formula, case, functional, remark, "C-13 Fermi-contact coupling constant of the atom with the highest spin density, charge state +1 [MHz]"
carbon interstitial near the interface of nitrided SiO₂ on polar 4H-SiC surfaces, "5.4 Å into the 4H-SiC from interface 2, the C face, (000-1), of 4H-SiC against nitrided SiO2, bonded to 1 C + 2 Si at charge +2, bonded to 4 Si at charge -2", HSE06, one site in one model; this method missed its lab check, 31.9